CoCuCrS4 [P222]; LDA (remark: doubtful); energy of mixing from Cu2CrS4 and Co2CrS4 in the P-42m structure 31.84 meV/atom